Computed values

compound	system	theory	remark	frequency at which the cumulative κ_L reaches 50% of its total [THz]	phonon mean free path at 50% cumulative thermal conductivity [nm]
3C-silicon carbide	point defect Al_i, defects of charge +3 at 1×10²⁰ cm⁻³, 300 K, single-mode relaxation time approximation, no scattering by free electrons or holes	PBEsol (partly with r²SCAN force constants) + T-matrix and Boltzmann transport	the same calculation in r2SCAN missed its lab check on dopants that give free carriers; the defect's scattering is probably a little low; may not be converged in the phonon mesh	3.5	940